First-principles data

* MgZnSn<sub>2</sub>Se<sub>3</sub>Te in Cm: r²SCAN (remark: doubtful: the cell and its end members may not have kept one structure) energy of mixing ΔE<sub>mix</sub> (reference states: Mg<sub>2</sub>Sn<sub>2</sub>Se<sub>3</sub>Te and Zn<sub>2</sub>Sn<sub>2</sub>Se<sub>3</sub>Te, both in space group Cm) 3.516 meV atom⁻¹